Computed values

* Rb2NaRuF6 (Fm-3m), (110) surface, 9.0 Å film: PBEsol DOS within ~0.2 eV of E_F 0.634 states/eV per atom, spin polarisation near the Fermi level -98.88 %, maximum local spin moment 0.736 μ_B